Computed values

B$_{2}$NiTi$_{2}$ in No. 127
functional: HSE06
D(E) averaged from about 0.4 eV below to about 0.4 eV above E$_{F}$: 0.321 states/eV per atom

CCr$_{2}$Si$_{2}$Y$_{2}$ in No. 12, silicon-site germanium, 1 in every 8 substituted
functional: HSEsol
D(E) averaged from about 0.4 eV below to about 0.4 eV above E$_{F}$: 0.267 states/eV per atom